Computed values

According to DFT-r2SCAN, a Zn atom (bonded to 4 O; 2.49 Å from the defect) at interstitial H (charge +1; as a hydroxyl; nearest metals Zn at 2.4 Å, Zn at 2.5 Å, Zn at 2.5 Å, Zn at 2.6 Å and Zn at 2.6 Å) in a-GaZnO (Ga:Zn = 1:5) (remark: such values missed their lab check; a learned potential made the glass) has a quadrupole coupling C_Q of ⁶⁷Zn of -21.4 MHz and a field-gradient asymmetry η of 0.63.